Cu5IrCl12 [C2/m, monoclinic] was studied in r2SCAN+U+rVV10, where its nearest neighbours (Cu–Cl) equals 2.30 Å and its nearest neighbours (Ir–Cl) equals 2.34 Å. Within r²SCAN, TiNbMnFe [F-43m, cubic] is found to have a shear modulus of 107 GPa, a Young's modulus of 276 GPa, a Poisson ratio of 0.29, a density of 7.75 g/cm³, a hydrostatic bulk modulus of 218 GPa and a universal anisotropy index of 0.57. Within r2SCAN+rVV10, C8H6Cl2CuN2 [C2/m] is found to have a mean Bader basin volume (Cu) of 11.0 Å³, a mean Bader basin volume (C) of 9.6 Å³, a mean Bader basin volume (N) of 12.0 Å³, a mean Bader basin volume (H) of 5.3 Å³ and a mean Bader basin volume (Cl) of 29.8 Å³. HfZr3Sb4 [R3, rhombohedral] was studied in r²SCAN, where its field gradient Vzz (Hf) equals 6.66 ×10²¹ V/m², its field gradient's asymmetry (Hf) equals 0.00, its quadrupole coupling size (Hf) equals 543 MHz, its highest NQR line (Hf) equals 116 MHz, its field gradient Vzz (Zr) equals 2.99 ×10²¹ V/m² and its field gradient's asymmetry (Zr) equals 0.01. MgZn2BeO4 [I-42m, tetragonal] was studied in r2SCAN + SOC, where its r2SCAN gap with the coupling equals 2.77 eV. Within r²SCAN, Cu3CrSe4 [P-43m, cubic] is found to have a magnetisation of 0.067 T and a spin polarisation at Fermi level of 97 %. Ag4Zn2Sn [I4/mmm, tetragonal] was studied in r²SCAN, where its electrons per atom (filled shells, Sn 5p) equals 3.0 and its band centre from the Fermi level (filled shells, Sn 5p) equals -3.12 eV. Within r²SCAN, KEuPdO3 [C2/m, monoclinic] is found to have an electrons per atom (filled shells, Pd 4d) of 8.5, a band centre from the valence band top (filled shells, Pd 4d) of -2.62 eV, an electrons per atom (filled shells, O 2p) of 4.9 and a band centre from the valence band top (filled shells, O 2p) of -2.94 eV. Within r²SCAN, La3Co7Ni2 [R-3m, rhombohedral] is found to have a bulk modulus of 104 GPa. Within r2SCAN+rVV10, Li2TlScCl6 [R-3, rhombohedral] is found to have a mean Bader charge (Li) of 0.91 e, a mean Bader charge (Tl) of 0.80 e, a mean Bader charge (Sc) of 2.02 e and a mean Bader charge (Cl) of -0.77 e. Within r2SCAN+rVV10, (CH6N3)(BF4) [R3m, rhombohedral] is found to have a field gradient Vzz (C) of 2.69 ×10²¹ V/m², a field gradient's asymmetry (C) of 0.00, a field gradient Vzz (H) of 3.48 ×10²¹ V/m², a field gradient's asymmetry (H) of 0.19, a quadrupole coupling size (H) of 0.240 MHz and a highest NQR line (H) of 0.192 MHz. BiBr2Cl [C2/m, monoclinic] was studied in r2SCAN+rVV10, where its electrons per atom (filled shells, Bi 6s) equals 2.0, its band centre from the valence band top (filled shells, Bi 6s) equals -9.22 eV, its electrons per atom (filled shells, Bi 6p) equals 1.9, its electrons per atom (filled shells, Br 4p) equals 5.3, its band centre from the valence band top (filled shells, Br 4p) equals -1.48 eV and its electrons per atom (filled shells, Cl 3p) equals 5.4.